Computed values

With r2SCAN, we obtain for S at the Σ19 (331)[1-10] symmetric tilt grain boundary in fcc Cu (0.9 solute atoms per nm²) (remark: this method missed its lab check) an E_seg at the most stable site (reference: most stable site in bulk Cu, negative = bound) of -0.66 eV.